First-principles data

compound  symmetry  system  theory  remark  calculated E_gap [eV]
Se5S3  P1, #1  -  TASK  -  2.17
PdNaCsH2  R3m, #160  -  HSEsol  -  2.32
AlTaTiC  P-6m2, #187  -  LAK  -  0.00
Ga2BP3  P3m1  +1.2% uniaxial strain along [0001]  GW (G₀W₀@HSE06)  doubtful: the k-points may have missed a band edge, or a crossing of bands  1.84